## ScMo3B4 (Amm2)
DFT (r2SCAN) results
D_calc: 7.27 g/cm³
energy above the lowest-energy combination of other phases: 50 meV/atom
density of states at the Fermi level: 0.35 per eV per atom

## Mg2NF (I41/amd)
DFT (r2SCAN) results
D_calc: 3.10 g/cm³
energy above the lowest-energy combination of other phases: 4 meV/atom
energy of cohesion: 4.29 eV per atom
lab value: density = 3.07 g/cm³ (tetragonal, X-ray density, powder X-ray diffraction)

## Ba(BF4)2 (C2/m)
DFT (r2SCAN) results
D_calc: 3.72 g/cm³
energy above the lowest-energy combination of other phases: -87 meV/atom
energy of cohesion: 5.45 eV per atom

## LaBN (C2/m)
DFT (r2SCAN) results
D_calc: 6.08 g/cm³
energy above the lowest-energy combination of other phases: 56 meV/atom
energy of cohesion: 6.20 eV per atom
density of states at the Fermi level: 0.28 per eV per atom

## AgGaSiTe4 (I-4)
r2SCAN+rVV10 results
D_calc: 5.61 g/cm³
energy of cohesion: 3.18 eV per atom

## Zr4CuP (P4/mcc)
DFT (r2SCAN) results
D_calc: 6.75 g/cm³
energy above the lowest-energy combination of other phases: 65 meV/atom
energy of cohesion: 5.63 eV per atom
density of states at the Fermi level: 0.81 per eV per atom

## AgTaS3 (Cmcm)
DFT (r2SCAN) results
D_calc: 6.85 g/cm³
energy above the lowest-energy combination of other phases: -2 meV/atom
density of states at the Fermi level: 0.01 per eV per atom
lab value: AgTaS3 (phase not stated): density = 6.82 g/cm³ (orthorhombic, layered)

## tungsten oxytribromide (Immm)
DFT (r2SCAN) results
D_calc: 5.42 g/cm³
energy above the lowest-energy combination of other phases: -9 meV/atom
energy of cohesion: 4.05 eV per atom
lab value: WOBr3 (phase not stated): density = 5.87 g/cm³